Y6NiGe2 (P-62m, hexagonal) ((10-10) in-plane biaxial strain of +1%) was studied in HISS, where its mean density of states in a window of roughly ±0.2 eV centred on EF equals 0.945 states/eV per atom.
Mn2CoGe (P4/mmm, tetragonal) ((001) plane strained biaxially by +3%, remaining dimensions unchanged) was studied in PBEsol, where its mean density of states in a window of roughly ±0.2 eV centred on EF equals 0.892 states/eV per atom, its average Fermi velocity equals 2.040 10⁵ m/s, its degree of spin polarisation around EF equals -20.67 %, its maximum local spin moment equals 2.334 μB, its orbital magnetic moment μL of the most magnetic species equals 0.022 μB and its energy relative to the unstrained structure equals 26.39 meV atom⁻¹.
Within HSE12s, HfMnPd6 (P4/mmm, tetragonal) is found to have a mean density of states in a window of roughly ±0.2 eV centred on EF of 0.353 states/eV per atom, a degree of spin polarisation around EF of -5.42 % and a maximum local spin moment of 4.593 μB.
Within PBEsol, MgFeSn2O6 (R3) is found to have a mean density of states in a window of roughly ±0.2 eV centred on EF of 0.496 states/eV per atom, a degree of spin polarisation around EF of -96.13 % and a maximum local spin moment of 3.498 μB.